DFT results

Formula	System	Method	Remark	Result
HNMe2 adsorbed on zinc-blende ZnS(110), with one H2S for each top Zn, a third of them split into SH and H	undissociated, 0.82 molecules/nm²	r²SCAN+rVV10	the surface is metastable, as it has a lower form; at best metastable, as a reacted form is lower in r2SCAN+rVV10	Q_Bader(adsorbate), net 0.00 e; vacuum level shift upon adsorption -0.11 eV
NH2 adsorbed on Ru(10-15) precovered with 1.2 dmpd per nm²	1.69 nm² cell, dmpd: 2,4-dimethylpentadienyl	rev-vdW-DF2	-	adsorbate net charge from Bader charge analysis -0.36 e; change in work function due to adsorption -0.13 eV; highest harmonic vibrational frequency of the adsorbate 3441 cm-1
N₂H₄ adsorbed on the (111) surface of iridium precovered with 1.9 hfac per nm²	1.61 nm² cell, hfac: hexafluoroacetylacetonate	rev-vdW-DF2	-	adsorbate net charge from Bader charge analysis 0.46 e; change in work function due to adsorption -0.51 eV; highest harmonic vibrational frequency of the adsorbate 3365 cm-1
N₂ on bare tetragonal rutile TiO₂(110)	undissociated, 0.87 molecules/nm²	r²SCAN+rVV10	-	Q_Bader(adsorbate), net 0.01 e; vacuum level shift upon adsorption -0.22 eV
NiCp(NO) adsorbed on Ni-terminated δ-Ni2Si(100) (axes b < a < c) precovered with 13.4 Si per nm²	slab area 1.05 × 10⁻¹⁴ cm² per cell	rev-vdW-DF2	an adsorbed state may be short-lived	adsorbate net charge from Bader charge analysis -2.12 e; change in work function due to adsorption -0.56 eV; highest harmonic vibrational frequency of the adsorbate 3159 cm-1
atomic Br adsorbed on Si-terminated NbSi2(10-12) precovered with 15.6 Si per nm²	1.53 nm² cell	rev-vdW-DF2	the surface itself rearranges; the layer rearranges into a lower form than its reference; an adsorbed state may be short-lived; the layer has a lower arrangement that the search missed; the layer is metastable	adsorbate net charge from Bader charge analysis -0.65 e; change in work function due to adsorption 0.04 eV; highest harmonic vibrational frequency of the adsorbate 188 cm-1
AlH(CH₃)₂(ads) on (Al,Co)-terminated CoAl(110) with CH₂CHCH₂(ads) already present at 3.3 nm⁻²	slab area 0.91 × 10⁻¹⁴ cm² per cell	rev-vdW-DF2	-	adsorbate net charge from Bader charge analysis 0.14 e; change in work function due to adsorption 0.32 eV; highest harmonic vibrational frequency of the adsorbate 3063 cm-1
RhCl(CO)2 adsorbed on Si-terminated MnP-type RhSi(011) (axes b < a < c) precovered with 7.6 Cl per nm²	1.58 nm² cell	rev-vdW-DF2	the layer rearranges into a higher form than its reference, and a lower one may exist; an adsorbed state may be short-lived	adsorbate net charge from Bader charge analysis -1.17 e; change in work function due to adsorption 0.04 eV; highest harmonic vibrational frequency of the adsorbate 1917 cm-1
SiMe3(NMe2) adsorbed on fluorinated rutile GeO2(110), with 5.6 terminal F and 5.6 bridging F per nm²	undissociated, 0.93 molecules/nm²	r²SCAN+rVV10	the gap nearly closes, so it's sensitive to the cell and method	Q_Bader(adsorbate), net 0.53 e; vacuum level shift upon adsorption -2.24 eV; adsorbate magnetic moment, Hirshfeld spin analysis, magnitude 0.51 μ_B
Rh(CH2CHCH2) adsorbed on Rh(100)	-	rev-vdW-DF2	-	adsorbate net charge from Bader charge analysis -0.07 e; work function change upon adsorption at one adsorbate per 1.16 nm² -0.59 eV; highest harmonic vibrational frequency of the adsorbate 3004 cm-1
atomic H adsorbed on Al-terminated θ-CuAl2(001) precovered with 19.2 H per nm²	slab area 1.46 × 10⁻¹⁴ cm² per cell	rev-vdW-DF2	-	adsorbate net charge from Bader charge analysis -0.84 e; change in work function due to adsorption -0.02 eV; highest harmonic vibrational frequency of the adsorbate 1712 cm-1
atomic H adsorbed on Ni/Si-terminated NiSi(111) precovered with 1.9 Me-amd per nm²	1.54 nm² cell, Me-amd: N,N'-dimethylacetamidinate	rev-vdW-DF2	the search may have missed a lower arrangement of the layer	adsorbate net charge from Bader charge analysis -0.65 e; change in work function due to adsorption 0.00 eV; highest harmonic vibrational frequency of the adsorbate 1990 cm-1
N₂ on fluorinated cubic bixbyite Y₂O₃(111) with F_br at 3.1 nm⁻²	undissociated, 0.52 molecules/nm²	r²SCAN+rVV10	-	Q_Bader(adsorbate), net -0.01 e; vacuum level shift upon adsorption -0.05 eV
CoCp(CO)2 adsorbed on bare hexagonal La2O3(0001)	coverage 0.83 per nm², intact	r²SCAN+rVV10	-	Q_Bader(adsorbate), net -0.21 e; vacuum level shift upon adsorption 0.41 eV
H2 adsorbed on Al-terminated γ-TiAl(110) precovered with 10.2 CH3 per nm²	1.37 nm² cell	rev-vdW-DF2	the surface itself rearranges; the layer rearranges into a lower form than its reference; the layer has a lower arrangement that the search missed; may include a further rebuilding of the surface	adsorbate net charge from Bader charge analysis -0.01 e; change in work function due to adsorption -0.02 eV; highest harmonic vibrational frequency of the adsorbate 4253 cm-1
adsorbed Ta(CH₃O)₄(NH) on ε-TaN(101̄1) (N termination)	-	rev-vdW-DF2	-	adsorbate net charge from Bader charge analysis -0.90 e; work function change upon adsorption at one adsorbate per 1.96 nm² -0.64 eV; highest harmonic vibrational frequency of the adsorbate 3242 cm-1
SiH3SiH2 adsorbed on Co/Si-terminated CoSi(100) precovered with 0.6 iPr-dad per nm²	1.56 nm² cell, iPr-dad: 1,4-diisopropyl-1,4-diazabutadiene	rev-vdW-DF2	-	adsorbate net charge from Bader charge analysis -0.01 e; change in work function due to adsorption 0.15 eV; highest harmonic vibrational frequency of the adsorbate 2071 cm-1
Si2Cl6 adsorbed on Si-terminated IrSi(011) (axes b < a < c) precovered with 2.5 CH2CHCH2 per nm²	slab area 1.57 × 10⁻¹⁴ cm² per cell	rev-vdW-DF2	-	adsorbate net charge from Bader charge analysis -0.03 e; change in work function due to adsorption 0.04 eV; highest harmonic vibrational frequency of the adsorbate 592 cm-1
SiH₃SiH₂SiH₂ adsorbed on Si-terminated PtSi(011) (axes b < a < c) precovered with 6.3 Cl per nm²	slab area 1.58 × 10⁻¹⁴ cm² per cell	rev-vdW-DF2	-	adsorbate net charge from Bader charge analysis 0.59 e; change in work function due to adsorption -0.30 eV; highest harmonic vibrational frequency of the adsorbate 2183 cm-1
Si2H6 adsorbed on Si-terminated CoSi2(111) precovered with 4.0 (Cp) per nm²	1.49 nm² cell	rev-vdW-DF2	the layer has a lower arrangement that the search missed	adsorbate net charge from Bader charge analysis 0.01 e; change in work function due to adsorption -0.01 eV; highest harmonic vibrational frequency of the adsorbate 2175 cm-1
surface-bound SiCl₂OCH₃ on (210)-oriented HfSi (silicon termination, axial lengths b < c < a)	-	rev-vdW-DF2	-	adsorbate net charge from Bader charge analysis -0.79 e; work function change upon adsorption at one adsorbate per 1.07 nm² 0.09 eV; highest harmonic vibrational frequency of the adsorbate 3047 cm-1
Cl adsorbed as a single atom on NiAl(110) with Al/Ni termination and 12.8 Al per nm² preadsorbed	slab area 0.94 × 10⁻¹⁴ cm² per cell	rev-vdW-DF2	the surface itself rearranges	adsorbate net charge from Bader charge analysis -0.82 e; change in work function due to adsorption 0.78 eV; highest harmonic vibrational frequency of the adsorbate 317 cm-1
CH2CHCH2 adsorbed on Pt(111)	-	rev-vdW-DF2	-	adsorbate net charge from Bader charge analysis 0.08 e; work function change upon adsorption at one adsorbate per 1.29 nm² -0.64 eV; highest harmonic vibrational frequency of the adsorbate 3040 cm-1
SiMe4 adsorbed on bare rutile SnO2(110)	undissociated, 0.78 molecules/nm²	r²SCAN+rVV10	-	Q_Bader(adsorbate), net 0.15 e; vacuum level shift upon adsorption -0.91 eV